| crystal | space group | case | theory | remark | highest spin moment of any atom [μ_B] |
|---|---|---|---|---|---|
| MgP$_{2}$TiS$_{6}$ | C2 | atomically thin sheet, 1 layer thick | DFT (r2SCAN) | not the ground state | 1.291 |
| CrTaO$_{4}$ | I4$_{1}$md | (110) surface plane, 4.7 Å thick layer | DFT (PBEsol) | - | 2.252 |
| MgZnV$_{2}$F$_{10}$ | C2 | - | DFT (LDA) | - | 1.712 |
| CrOCl | Pmmn | atomically thin sheet, 2 ML | LDA+U | - | 2.913 |